Calculated properties

According to DFT-HSE06, BaSr7Si4O16 (P1) has a computed direct gap E$_{g}$^dir of 6.37 eV.
At the r2SCAN+U level, monoclinic TlV$_{2}$O$_{5}$ (#14) (remark: the magnetic order is undecided) shows a largest local moment of 0.67 Bohr magnetons, a spontaneous magnetization of 0.09 T and a lowest energy among non-FM spin configurations, referenced to FM of 0.0 meV per magnetic atom.